Simulation summary

HSE06 on r2SCAN geometries gives an O atom (bonded to 4 In; 3.58 Å from the defect) at interstitial H (charge -1; as a hydroxyl; nearest metals In at 2.4 Å, In at 2.5 Å, In at 2.6 Å, In at 2.8 Å and In at 3.1 Å) in amorphous In2O3 (remark: such values missed their lab check; a learned potential made the glass; the structure isn't a minimum in HSE06; metals trap two of the electrons, and in HSE06 such forms are almost never as stable as charge +1; includes a lasting rearrangement of the glass; the sign means little, as η is near 1) a C_Q(¹⁷O) of -2.04 MHz.

r²SCAN gives an O atom (bonded to 4 Zn; 3.57 Å from the defect) (the higher in coupling of 2 such) at an O vacancy holding one H (charge -1; as H on metal; the missing O was bonded to 4 Zn; nearest metals Zn at 1.4 Å, Zn at 1.6 Å, Zn at 1.8 Å, Zn at 2.2 Å and Zn at 3.6 Å) in amorphous Ga-Zn mixed oxide with a molar Ga-to-Zn ratio of 1:5 (remark: such values missed their lab check; a learned potential made the glass; metals trap two of the electrons, and in HSE06 such forms are almost never as stable as charge +1) a C_Q(¹⁷O) of 3.39 MHz and an EFG asymmetry parameter η of 0.43.

LAK on r2SCAN geometries gives an O atom (bonded to 1 In, 1 Ga and 1 Zn; 1.78 Å from the defect) at interstitial H (charge -1; as a hydroxyl; nearest metals Ga at 2.4 Å, In at 2.7 Å, In at 2.8 Å, Ga at 3.1 Å and Zn at 3.4 Å) in amorphous InGaZnO_x (In/Ga/Zn molar ratio 1/3/2) (remark: such values missed their lab check; a learned potential made the glass; metals trap two of the electrons, and in HSE06 such forms are almost never as stable as charge +1; the sign means little, as η is near 1) a C_Q(¹⁷O) of 2.81 MHz.

r2SCAN with semicore states predicts that an O atom (bonded to 2 In, 1 Ga and 1 Zn at 2.02 to 2.20 Å) in amorphous InGaZnO_x (In/Ga/Zn molar ratio 2/2/1) (quenched sample no. 7, free of defects) (remark: such values missed their lab check; a learned potential made the glass) has a C_Q(¹⁷O) of 2.90 MHz.

HSE06 on r2SCAN geometries gives an O atom (bonded to 2 In and 1 Ga; 3.22 Å from the defect) at interstitial H (charge -1; as H on metal; nearest metals Ga at 1.6 Å, Zn at 2.0 Å, Ga at 2.7 Å, Ga at 2.8 Å and Zn at 3.0 Å) in amorphous InGaZnO4 (cooled at 3 K/ps) (remark: such values missed their lab check; a learned potential made the glass; usually not the lowest form at this charge) a C_Q(¹⁷O) of 5.13 MHz.

LAK on r2SCAN geometries predicts that an O atom (bonded to 2 In, 1 Ga and 1 Zn at 1.84 to 2.41 Å) in amorphous InGaZnO_x (In/Ga/Zn molar ratio 3/1/2) (quenched sample no. 4, free of defects) (remark: such values missed their lab check; a learned potential made the glass) has a C_Q(¹⁷O) of 1.96 MHz.

LAK on r2SCAN geometries gives an O atom (bonded to 4 Zn; 2.54 Å from the defect) at interstitial H (charge -1; as H on metal; nearest metals In at 1.8 Å, Zn at 2.3 Å, In at 2.8 Å, Zn at 3.0 Å and Zn at 3.1 Å) in amorphous InGaZnO_x (In/Ga/Zn molar ratio 4/2/3) (remark: such values missed their lab check; a learned potential made the glass; usually not the lowest form at this charge) a C_Q(¹⁷O) of -2.63 MHz.

HSE06 on r2SCAN geometries gives an O atom (bonded to 1 In, 1 Ga and 2 Zn; to 1 In, 1 Ga and 1 Zn without the defect; 2.09 Å from the defect) at an O vacancy (charge +2; the missing O was bonded to 2 Ga and 1 Zn; nearest metals Ga at 1.7 Å, Zn at 1.9 Å, Ga at 1.9 Å, Zn at 3.3 Å and In at 3.3 Å) in amorphous In-Ga-Zn oxide (In:Ga:Zn = 1:1:2) (remark: such values missed their lab check; a learned potential made the glass; the structure isn't a minimum in HSE06; includes a lasting rearrangement of the glass) a C_Q(¹⁷O) of 3.39 MHz.

r²SCAN gives an O atom (bonded to 2 In and 1 Ga at 1.95 to 2.07 Å) in amorphous In-Ga oxide (In:Ga = 1:1) (defect-free, quenched sample 1) (remark: such values missed their lab check; a learned potential made the glass) a C_Q(¹⁷O) of 5.62 MHz and an EFG asymmetry parameter η of 0.30.

r²SCAN predicts that an O atom (bonded to 2 In, 1 Ga and 1 Zn at 1.88 to 2.15 Å) in amorphous In-Ga-Zn oxide (In:Ga:Zn = 10:1:1) (defect-free, quenched sample 4) (remark: such values missed their lab check; a learned potential made the glass) has a C_Q(¹⁷O) of 2.40 MHz and an EFG asymmetry parameter η of 0.50.

r²SCAN gives an O atom (bonded to 3 Ga; 2.50 Å from the defect) at interstitial H (charge +1; as a hydroxyl; nearest metals Ga at 2.4 Å, Ga at 2.5 Å, Ga at 2.8 Å, Ga at 3.3 Å and Ga at 3.3 Å) in amorphous Ga2O3 (remark: such values missed their lab check; a learned potential made the glass; includes a lasting rearrangement of the glass) a C_Q(¹⁷O) of 5.80 MHz and an EFG asymmetry parameter η of 0.31.

r2SCAN with semicore states gives an O atom (bonded to 2 In and 1 Ga at 1.81 to 2.28 Å) in amorphous InGaZnO_x (In/Ga/Zn molar ratio 3/2/1) (quenched sample no. 2, free of defects) (remark: such values missed their lab check; a learned potential made the glass) a C_Q(¹⁷O) of 5.07 MHz.